r2SCAN+U predicts that Tl<sub>3</sub>CdNp<sub>2</sub>O<sub>9</sub> (P-3m1) has a distance between the nearest neptunium and oxygen atoms of 2.00 Å, a distance between the nearest cadmium and oxygen atoms of 2.28 Å and a distance between the nearest thallium and oxygen atoms of 2.94 Å.

r2SCAN meta-GGA gives CoRh6Pt5 (Immm) an average volume per atom of 14.2 Å³ per atom.

r2SCAN+rVV10 predicts that C<sub>8</sub>H<sub>5</sub>F (P2<sub>1</sub>) has a C 2p PDOS per atom integrated over occupied states of 2.8, a centroid of the occupied C 2p PDOS (E<sub>VBM</sub> = 0) of -4.38 eV, a H 1s PDOS per atom integrated over occupied states of 0.7, a centroid of the occupied H 1s PDOS (E<sub>VBM</sub> = 0) of -6.14 eV, a F 2p PDOS per atom integrated over occupied states of 5.3 and a centroid of the occupied F 2p PDOS (E<sub>VBM</sub> = 0) of -5.79 eV.

r2SCAN meta-GGA gives Hf2ZrAu6 (C2/m) a reflectance at a wavelength of 450 nm of 45 %, a reflectance at a wavelength of 550 nm of 48 %, a reflectance at a wavelength of 633 nm of 48 % and a reflectance at a wavelength of 650 nm of 48 %.

r2SCAN meta-GGA gives Sr2Ru2Ga3 (C2/m) a spectral extent of optical hyperbolicity of 0.00 eV and an average imaginary part of the interband relative permittivity (800–2500 nm) of 27.

r2SCAN meta-GGA predicts that YNiRh (Imma) has a mean atoms-in-molecules (AIM) charge on Y of 1.57 e, a mean atoms-in-molecules (AIM) charge on Ni of -0.49 e and a mean atoms-in-molecules (AIM) charge on Rh of -1.08 e.

r2SCAN meta-GGA predicts that Ti3NbIn2N2 (P3m1) has a distance between the nearest titanium and nitrogen atoms of 2.06 Å, a distance between the nearest niobium and nitrogen atoms of 2.20 Å and a distance between the nearest titanium and indium atoms of 2.98 Å.

r2SCAN meta-GGA predicts that Nb5Mn3 (P4/mmm) has a C<sub>11</sub> of 374 GPa, a C<sub>12</sub> of 132 GPa, a C<sub>13</sub> of 147 GPa, a C<sub>33</sub> of 337 GPa, a C<sub>44</sub> of 73.2 GPa and a C<sub>66</sub> of 59.6 GPa.